NaCs₂AsBr₅Cl [I4mm]; DFT (PBEsol); highest Γ-point phonon frequency of the simulation cell: 219.4 cm^-1; formation energy referenced to the Fm$\bar{3}$m phases of Cs$_2$NaAsBr$_6$ and Cs$_2$NaAsCl$_6$: 1.732 meV per atom
AgInMnS$_3$ [P1, triclinic], +2% biaxial strain in the (001) plane, other dimensions held; r2SCAN meta-GGA; highest Γ-point phonon frequency of the simulation cell: 325.5 cm^-1; maximum site-projected spin moment: 4.340 μB; energy relative to the unstrained structure: 7.239 meV per atom; half-trace of the in-plane stress tensor (compression negative): 2.378 GPa
InNi$_4$Sn$_7$ [P$\bar{4}$3m, cubic]; r2SCAN meta-GGA; highest Γ-point phonon frequency of the simulation cell: 189.6 cm^-1
ZnMg3SeS3 [Pmm2]; r2SCAN meta-GGA; highest Γ-point phonon frequency of the simulation cell: 356.9 cm^-1
Cr$_2$MnSe$_4$ [P$\bar{1}$, triclinic], -2% biaxial strain in the (001) plane; PET-OMat-S (machine-learned potential) (remark: doubtful); highest Γ-point phonon frequency of the simulation cell: 267.1 cm^-1; energy relative to the unstrained structure: 5.398 meV per atom; half-trace of the in-plane stress tensor (compression negative): -2.141 GPa
Ta2AsP [Cm]; r2SCAN meta-GGA; highest Γ-point phonon frequency of the simulation cell: 400.5 cm^-1
Ba$_2$S$_3$Sn [C2/c, monoclinic]; PET-OMAD-S (machine-learned potential); highest Γ-point phonon frequency of the simulation cell: 223.4 cm^-1
Bi2InTe2Se2Cl [Cm]; PET-MAD-S 1.6 (machine-learned potential); highest Γ-point phonon frequency of the simulation cell: 185.6 cm^-1
KBrF2 [C2/m]; DFT (PBEsol); highest Γ-point phonon frequency of the simulation cell: 459.0 cm^-1
ordered BaHf$_{0.5}$Zr$_{0.5}$SiO$_5$ [P$\bar{1}$, triclinic]; DFT (PBEsol); highest Γ-point phonon frequency of the simulation cell: 919.4 cm^-1
F$_3$InV [Pm$\bar{3}$m, cubic], -1% biaxial strain in the (111) plane; PBE0; highest Γ-point phonon frequency of the simulation cell: 495.5 cm^-1; maximum site-projected spin moment: 2.445 μB; energy relative to the unstrained structure: 0.821 meV per atom; half-trace of the in-plane stress tensor (compression negative): -0.888 GPa
Cu2AlGaS2Se2 [C2]; MACE-MPA-0 (machine-learned potential); highest Γ-point phonon frequency of the simulation cell: 383.2 cm^-1; formation energy referenced to the I212121 phases of CuAlSSe and CuGaSSe: -1.180 meV per atom